DFT results

crystal, symmetry, case, theory, remark, result
amorphous In-Ga-Zn oxide (In:Ga:Zn = 2:3:1), -, "O atom (bonded to 1 In, 1 Ga and 2 Zn; 2.79 Å from the defect) at interstitial H (charge -1; as H on metal; nearest metals Zn at 1.7 Å, Zn at 2.0 Å, In at 2.4 Å, In at 2.8 Å and Ga at 3.6 Å)", DFT-r2SCAN, "not checked against measurements; a learned potential made the glass; usually not the lowest form at this charge; includes a lasting rearrangement of the glass; without the cell's charged background, about 0.2 eV higher per unit of positive charge; with the core hole its sign may differ", "initial-state oxygen 1s core-electron binding energy minus its mean value in the film without defects -0.02 eV; ΔE_B(O 1s, initial state) with respect to the same site in the defect-free cell -0.12 eV"
wurtzite AlN, -, "(Hf_{Al}–Hf_{Al}) defect complex, defect charge of -2", DFT-r2SCAN, -, Bader atomic charge at a single N site (distance to defect centre: 1.6 Å) -2.14 e; Bader atomic charge at a single Al site (distance to defect centre: 2.4 Å) 2.30 e; Bader atomic charge at a single Al site (distance to defect centre: 2.5 Å) 2.38 e; mean Bader charge on 2 N atoms at 2.6 Å from the defect centre -2.27 e; mean Bader charge on 2 N atoms at 2.7 Å from the defect centre -2.29 e; Bader atomic charge at a single Al site (distance to defect centre: 3.1 Å) 2.39 e
TaN, P-62m, "I trapped at a vacancy of N, I next to 5 Ta and 6 N, including the vacancy's formation, I taken from HI with release of H2, removed N referred to the pure element", r2SCAN+rVV10 on rescaled r2SCAN geometries, "not checked against measurements; the small cell strains the trapped impurity, raising its energy", heat of solution without zero-point correction 13.02 eV; E_sol incl. r2SCAN ZPE 13.06 eV
"reconstructed, initially unterminated m-HfO2(001) with 2 Br substituting for each O (2.8 per nm²)", -, "recoil ejection of HfBr2 from the surface, outward-normal kick to the whole HfBr2 group incl. shared ligands, 3 Hf-O and 2 Br-Hf bonds to the surface, Hf 2.47 Å below the highest atom, 1.06 nm² cell, 0 K", PBEsol on r2SCAN geometries, not checked against measurements, energy required to fully detach neutral HfBr2 without re-optimisation of either fragment 14.83 eV
atomic Cl adsorbed on Ir(111) precovered with 4.8 AlCl per nm², -, 1.03 nm² cell, rev-vdW-DF2, -, net Bader charge of the adsorbate -0.37 e; ΔΦ_ads -0.01 eV; harmonic ν_max of the adsorbate 221 cm⁻¹
diffusion of the pair of substitutional Ni and a vacancy on Si sites along the (131) twin boundary in C54 TiSi2, -, with a the shortest axis and c the longest, RPBE, not checked against measurements, "E_m along [10-1] 1.49 eV; migration barrier in the plane, perpendicular to [10-1] 1.58 eV; lowest-direction migration energy relative to bulk 0.71 eV; migration barrier in the easiest direction minus the bulk's, plus the segregation energy -1.10 eV"
Ge-H cleavage reaction between the NH2O⁻ anion and SiGe in aqueous media (cluster model: Ge(SiH3)3-H), -, "microsolvated by 3 extra waters, 1 mol/L etchant, associative route", B3LYP-D4/C-PCM, this method missed its lab check; ωB97M-V's barriers for Ge and SiGe are far above those from measured etch rates, rise in G at 25 °C evaluated between the same two points as the ωB97M-V barrier 129.4 kJ/mol
reactant complex of the gas-phase addition Nb((CH3)3CN)(N(CH3)2)3 + N2H4 → Nb((CH3)3CNH)(N(CH3)2)3(NH2NH), -, spin singlet, PBE0-D3(BJ)//ωB97X-D3(BJ), not checked against measurements, enthalpy relative to the separated reactants at 298 K -35.6 kJ/mol